crystal & symmetry & system & method & remark & Hf impurity formation energy in the W-rich limit, referenced to bulk Hf [eV] & Hf impurity formation energy in the Si-rich limit, referenced to bulk Hf [eV] \\
\hline
WSi2 & I4/mmm & Hf on W's site, rich limits set by the pure elements or spontaneous vacancies, ignoring other compounds & optB86b-vdW on r2SCAN geometries & not checked against measurements; may not be converged with the cell's size & 0.28 & -0.64 \\